## Cu (space group Fm-3m), Ni-F pair (Ni on Cu's site and F on Cu's site), 108-site supercell
PBEsol on rescaled r2SCAN geometries results
remark: the same calculation in r2SCAN missed its lab check on indium's pairs in Cu and Ag
binding energy (most stable structure identified, positive for attraction and negative for repulsion): -0.003 eV

## cubic Mo (space group Im-3m), Cu-C pair (Cu on Mo's site and interstitial C), supercell with 108 lattice sites
PBEsol on rescaled r2SCAN geometries results
remark: not checked against measurements; the interaction reaches far, so further shells and periodic images may matter
binding energy (most stable structure identified, positive for attraction and negative for repulsion): 0.807 eV

## hexagonal Ru (space group P63/mmc), Al-F pair (Al on Ru's site and F off-centre on a vacant Ru site), 96-site cell, d_pair = 3.60 Å, site-to-site distance 4.27 Å, 3 host neighbors in common, CN(F–Ru) = 3
PBEsol on rescaled r2SCAN geometries results
remark: the same calculation in r2SCAN missed its lab check on indium's pairs in Cu and Ag; may include binding to the vacancy beside F; the interaction reaches far, so further shells and periodic images may matter
pair binding energy (positive when binding is favorable): -0.093 eV